DFT results

When Hf3Si3N8 [Imm2] is calculated with DFT (LDA) (remark: doubtful), the hole mass (harmonic mean over directions) is 2.480 m_e. We ran DFT (PBE) on InGaScAlO6 [Cm] and found that its hole mass (harmonic mean over directions) is 1.915 m_e. We ran DFT (PBE) on ZnMg2CdSe4 [P-42m] and found that its hole mass (harmonic mean over directions) is 0.354 m_e, its shear modulus (Hill average) is 17.95 GPa, its Young's modulus (Hill average) is 47.87 GPa, its highest zone-centre vibration of the computed cell is 282.4 cm⁻¹, its energy of mixing from CdZn3Se4 and CdMg3Se4 in the P-43m structure is 5.218 meV/atom and its Poisson's ratio (Hill average) is 0.333. When TiSiO4 [I41md] is calculated with revPBE, the hole mass (harmonic mean over directions) is 1.687 m_e. We ran DFT (PBE) on HfSSe [P3m1] and found that its hole mass (harmonic mean over directions) is 0.286 m_e. When Ag8NaK3S6 [Cm] is calculated with DFT (r2SCAN), the hole mass (harmonic mean over directions) is 0.290 m_e and the energy of mixing from K2Ag4S3 and Na2Ag4S3 in the C2/m structure is 7.533 meV/atom. When Ga4AlAsPSb3 [P1] is calculated with DFT (r2SCAN), the hole mass (harmonic mean over directions) is 0.128 m_e and the energy of mixing from Ga4AlAs2Sb3 and Ga4AlP2Sb3 in the Cm structure is -0.236 meV/atom. When a two-dimensional crystal of 1T-HfS2 (3 layers) is calculated with DFT (LDA), the hole mass (harmonic mean over directions) is 0.252 m_e. We ran DFT (PBEsol) on Ca2Sr2SiGe [Pmn21] and found that its hole mass (harmonic mean over directions) is 0.464 m_e. We ran mBJ on Na2Sr6BiSbO12 [R-3] (remark: doubtful) and found that its hole mass (harmonic mean over directions) is 5.774 m_e. We ran DFT (PBEsol) on Zn3SSeTe [P3m1] (remark: doubtful: the gap is so narrow that the bands may be inverted) and found that its hole mass (harmonic mean over directions) is 0.179 m_e. We ran DFT (r2SCAN) on NaAgGeS3 [P21] and found that its hole mass (harmonic mean over directions) is 1.265 m_e. We ran WC on Ti2LaKO6 [Fm-3m] and found that its hole mass (harmonic mean over directions) is 1.184 m_e, its shear modulus (Hill average) is 117.5 GPa, its Young's modulus (Hill average) is 294.0 GPa, its elastic constant C11 is 362.3 GPa, its elastic constant C12 is 114.2 GPa and its elastic constant C44 is 113.3 GPa. When ZnMgHF3 [Cmcm] is calculated with DFT (PBEsol) (remark: doubtful), the hole mass (harmonic mean over directions) is 2.425 m_e. We ran DFT (r2SCAN) on ordered Mo0.5W0.5O3 [P4mm] (remark: doubtful) and found that its hole mass (harmonic mean over directions) is 1.606 m_e. We ran optB86b-vdW on ordered TlSe0.5S0.5 [Ima2] and found that its hole mass (harmonic mean over directions) is 0.514 m_e.